DFT results

## diffusion of the interstitial B along the Σ9 (221)[1-10] symmetric tilt grain boundary in CsCl-type RuAl
RPBE results
remark: not checked against measurements; some host atoms leave their sites in the lowest form
segregation energy referenced to the identical defect in bulk RuAl (negative values favor segregation): -1.57 eV

## diffusion of the pair of substitutional Cl and a vacancy on Ru sites along the coincidence interface of RuAl(110) with Ti-terminated TiN(111), matched at 13:21 surface cells, rotated by 11.3°, TiN strained by 1.7% and -1.2%
r2SCAN results
remark: this method missed its lab check; an idealized interface
segregation energy referenced to the identical defect in bulk RuAl (negative values favor segregation): -2.10 eV

## diffusion of the interstitial H along the coincidence interface of RuAl(110) with Si-terminated 3C-SiC(111), 13:20 supercell match, relative rotation 16.1°, with the strain (0.8% and -1.3%) applied to SiC
r2SCAN results
remark: this method missed its lab check; an idealized interface
segregation energy referenced to the identical defect in bulk RuAl (negative values favor segregation): -0.71 eV